- zinc-blende GaAs in F-43m, interstitial Ta, charge +1, spin 1, about C3v symmetry, nucleus: As with 4 Ga at 2.38 to 2.46 Å, 5.08 Å from the atom with the most spin, mean of 3 alike: DD-PBE0 on HSE06 geometries eQV_zz/h at the ⁷⁵As nucleus 42.5 MHz, atomic spin population (Voronoi partitioning) 0.009 electrons